PBE gives alpha-quartz silicon dioxide (P3<sub>2</sub>21) (remark: doubtful: it includes the strain energy of another functional's geometry) an energy relative to the Ima2 phase of 3.83 meV/atom.